Simulation summary

Mg5Zn4 in C2/m was studied in DFT-r2SCAN, where its real relative permittivity (n² − k²) at 633 nm equals -24 and its imaginary part of the dielectric constant at a wavelength of 633 nm equals 23.
BaCd(SeO₄)₂ in R3̄ was studied in DFT-r2SCAN, where its shortest Se–O bond length equals 1.65 Å, its shortest Cd–O bond length equals 2.30 Å and its shortest Ba–O bond length equals 3.00 Å.